Formula & Space group & System & Method & Remark & Result \\
\hline
Sc4HfTiIr6 & #12 & (100)-plane biaxial strain: +0.5% & HSE06 & - & theoretical band gap 0.00 eV \\
TaV2MoO6 & R3 & at 7.5 GPa & PBEsol & doubtful: it relaxed to a cell whose proportions differ from the given one's by over 8% & net magnetic moment 0.30 μB per atom \\
Sc2S3 & #148 & under 1 GPa pressure & r2SCAN+D3(BJ) & without LO-TO splitting & highest zone-center phonon frequency 367 cm⁻¹ \\
K3Cu3P2 & #166 & - & r2SCAN+D4 & - & formation energy -0.37 eV per atom \\
ordered Si0.5Ge0.1Sn0.4 & #119 & under 4 GPa pressure & r²SCAN & - & lattice constant a 4.113 Å; lattice constant c 29.16 Å; density 4.632 g/cm³; mean distance to the nearest neighbour 2.509 Å \\
Ni3CuSn2 & #191 & - & PBEsol & - & bulk modulus 133 GPa \\
RbSeO4 & P-1 & - & HSE06 & - & formation energy -0.93 eV per atom \\
GaAl2As3 & Immm & - & SG4 & - & formation energy -0.16 eV per atom \\